molybdenum sulfide selenide (MoSeS) (#187) (at 300 K) was studied in r2SCAN+rVV10, where its median free path (heat carriers) equals 150 nm, its median speed (heat carriers) equals 3.3 km/s and its median lifetime (heat carriers) equals 32 ps. Positive charge carriers (holes) in Au2SrF8 (#97) was studied in r2SCAN + SOC (remark: The holes are so heavy that they may hop rather than move in bands, which the calculation assumes), where its Seebeck coefficient at 600 K (doping 1e+18 per cm³) equals 852 μV/K, its Seebeck coefficient at 600 K (doping 1e+19 per cm³) equals 654 μV/K, its Seebeck coefficient at 600 K (doping 1e+20 per cm³) equals 455 μV/K and its Seebeck coefficient at 600 K (doping 1e+21 per cm³) equals 256 μV/K.